| compound | space group | system | measured | theory | remark | result |
|---|---|---|---|---|---|---|
| Sn₂TeSe₆ | No. 162 | - | - | r2SCAN+D3(BJ) | - | hole effective mass m_h* harmonically averaged over directions 1.016 m_e; maximum zone-centre vibrational frequency of the computational cell 246.3 cm⁻¹ |
| GaInNAs | No. 31 | - | - | OFR2 | - | V/N 18.6 Å³/atom |
| SiO₂ | No. 14 | under biaxial strain of -0.75% in the (100) plane | unstrained SiO2 (amorphous, quartz glass): static permittivity = 3.8 | DFT-PBEsol | - | static relative permittivity 4.1 |
| V | No. 223 | - | - | hybrid DFT (HSE06) | - | density of states within about 0.2 eV of the Fermi energy 0.494 states/eV per atom |
| MgZn₂O₃ | No. 164 | - | - | LAK | doubtful: it includes the strain energy of another functional's geometry | ΔH_f -2.10 eV per atom |
| Hg3SbI3 | Pm | - | - | mTASK | - | hole effective mass m_h* harmonically averaged over directions 0.114 m_e |
| Lu2ZnSb | Amm2 | - | - | PET-OMAD-S (machine-learned potential) | - | Voigt–Reuss–Hill shear modulus 25.14 GPa; Hill Young's modulus E_H 67.32 GPa; ν_H 0.339; longitudinal sound velocity v_l (polycrystalline) 3.269 km s⁻¹; aggregate shear-wave velocity V_S 1.613 km s⁻¹; Debye temperature from elastic constants 189.4 K |
| Sc₃InBi₂O₄ | No. 38 | - | - | DFT (r2SCAN) | - | mass per unit volume 6.818 g/cm³; average nearest-neighbor distance 2.319 angstrom; lattice parameter along the a axis 5.225 angstrom; cell length b 5.220 angstrom; c lattice constant 13.07 angstrom; mean bond length at the Sc site for 4-fold coordination 2.057 angstrom |
| Mg2SeTe | I-42d | at 3 GPa | - | hybrid DFT (HSE06) | - | theoretical min. direct gap 3.507 eV |
| La₂NiPdMn₂Ge₄ | No. 21 | - | - | DFT-PBEsol | - | energy of mixing ΔE_mix (reference states: LaPdMnGe₂ and LaNiMnGe₂, both in space group I-4m2) -2.845 meV/atom; ν_H 0.291; longitudinal sound velocity v_l (polycrystalline) 4.778 km s⁻¹; aggregate shear-wave velocity V_S 2.595 km s⁻¹; Debye temperature from elastic constants 328.4 K |
| ordered Ga₀.₅In₀.₅AlO₃ | No. 164 | - | - | DFT-PBEsol | - | directionally averaged long-wavelength refractive index 1.984; double refraction (n_e − n_o) -0.072 |
| MgYCu2 | Fm-3m | - | - | SevenNet-l3i5 (machine-learned potential) | without LO-TO splitting | top zone-centre optical mode 215 cm⁻¹ |